Computed values

## tetragonal Ca₂Rh₃IrGe₄ in P4̄m2, #115
hybrid DFT (HSE06) results
calculated energy gap: 0.0 eV

## tetragonal CeScO₂Se in P4mm, #99
hybrid DFT (HSE06) results
calculated energy gap: 3.2 eV

## monoclinic C₇H₇BrO in P2₁, #4
r²SCAN+rVV10 results
calculated energy gap: 3.7 eV

## Mo3Ni2N in P4132
DFT (r2SCAN) results
calculated energy gap: 0.0 eV

## orthorhombic Ag₅PTe₂Se₄ in Amm2, #38
hybrid DFT (HSE06) results
calculated energy gap: 0.0 eV

## monoclinic C₁₄H₁₄Cl₂CuN₂O in P2₁, #4
hybrid DFT (HSE06) results
calculated energy gap: 3.3 eV

## monoclinic K₃La₂DyTe₆ in C2/m, #12
hybrid DFT (HSE06) results
remark: 4f levels left out
calculated energy gap: 2.1 eV

## orthorhombic SiC₆N₄H₈F₆ in Cmmm, #65
hybrid DFT (HSE06) results
calculated energy gap: 4.5 eV

## Ag2MnSnS4 in I-42m
hybrid DFT (HSE06) results
calculated energy gap: 1.5 eV
experiment: Ag2MnSnS4 (monoclinic): band gap = 2.0 eV

## Rb3CuMg2Cl9 in C2/m
hybrid DFT (HSE06) results
calculated energy gap: 2.3 eV

## antiperovskite Ca3SnO in Pm-3m
hybrid DFT (HSE06) results
calculated energy gap: 0.4 eV

## Na3Br2Cl in Immm
hybrid DFT (HSE06) results
calculated energy gap: 5.7 eV

## tetragonal Bi₂ScO₄Cl in P4/mmm, #123
hybrid DFT (HSE06) results
calculated energy gap: 2.7 eV

## rhombohedral ThZnAsN in R3̄m, #166
DFT (r2SCAN) results
calculated energy gap: 1.0 eV

## triclinic Ba₂SmMoO₆ in P1̄, #2
hybrid DFT (HSE06) results
remark: 4f levels left out
calculated energy gap: 1.2 eV

## monoclinic Ca₂Ti₆O₁₁N₂ in Cm, #8
hybrid DFT (HSE06) results
calculated energy gap: 3.7 eV